DFT results

missing O atom with H added, near the boundary of amorphous SiO2 on amorphous InGaZnO4 (model 2), a-SiO2 side of interface 1, d = 1.7 Å by HSE06 (remark: one site in one model; includes a wider rearrangement of the stack; its depth differs with its charge; not checked against measurements) => binding energy (positive if bound) relative to interstitial H 5.0 Å into the amorphous SiO2 (Fermi level at the CBM of amorphous InGaZnO4) 1.07 eV